DFT results

We ran r2SCAN on orthorhombic Ba6PdAu2 in Pnnm, no. 58 and found that its mean atoms-in-molecules (AIM) charge on Ba is 0.88 e, its mean atoms-in-molecules (AIM) charge on Pd is -1.77 e and its mean atoms-in-molecules (AIM) charge on Au is -1.76 e.